DFT results

When antiperovskite Sr3NSb (Pm-3m) is calculated with PET-OMAD-S (machine-learned potential), the atomic volume is 27.0 Å³/atom.
We ran PBEsol on WRuSi (F-43m) and found that its density of states within about 0.2 eV of the Fermi energy is 0.135 states/eV per atom, its GH is 85.66 GPa, its VRH Young's modulus is 230.0 GPa, its C11 is 324.6 GPa, its C12 is 203.0 GPa and its C44 is 107.8 GPa.